Simulation summary

F-covered monoclinic ZrO2(-111), 18.0 F atoms/nm², ligand transfer F* + SiHCl(CH3)2 → H* + SiFCl(CH3)2, which hands H to a top Zr atom (originally bonded to 5 F and 3 O), 1.33 nm² slab cell | r2SCAN+rVV10 (remark: the starting site has a lower form; the surface is metastable, as it has a lower form) | H-Zr distance at the transition state (a bond that the reaction forms): 1.88 Å | Si-F distance at the transition state (a bond that the reaction forms): 1.75 Å | Si-H distance at the transition state (a bond that the reaction breaks): 1.87 Å | F-Zr distance at the transition state (a bond that the reaction breaks): 2.18 Å | lower bound on the transition state's imaginary frequency: 57 cm-1